Calculated properties

monoclinic HfO2 (P21/c), La on Hf's site next to Lu on Hf's site, charge -1, spin 1/2, about C1 symmetry, nucleus: Hf with 7 O at 2.01 to 2.32 Å, 2.07 Å from the atom with the most spin by PBEsol on HSE06 geometries (remark: this charge is never the stable one) -> Voronoi spin population of the atom -0.010 electrons